Calculated properties

compound	case	theory	remark	specific surface energy (mean of both faces, relative to the crystal and free NH3 and H2O at 0 K) [J m-2]	formation energy relative to bulk monoclinic P21/c and gas-phase NH3 and H2O at 0 K [meV per cation]
a free-standing (112) film of 8 cation layers cut from tetragonal (P42/nmc) HfO2	indexed on a 3.6 × 3.6 × 5.2 Å cell, with 1 × (O replaced by NH) on each face per 36 Å² cell	r2SCAN on r2SCAN+rVV10 geometries	not checked against measurements; it may have no barrier to the lower form; only metastable	2.16	761.3